tetragonal In3AlZn2Sc6 (#107)
functional: PET-MAD-S 1.6 (machine-learned potential)
formation energy: -0.49 eV/atom

MgY3N (Pm-3m), -1.5% biaxial strain in the (001) plane
functional: HSE06
calculated band gap: 0.00 eV

rhombohedral GaCdAsS (#160)
functional: PBEsol
calculated smallest direct gap: 0.515 eV

orthorhombic V2CN (#38), lattice fixed to that of Ta2CN
functional: HSE06
density of states within about 0.4 eV of the Fermi level: 0.351 states/eV per atom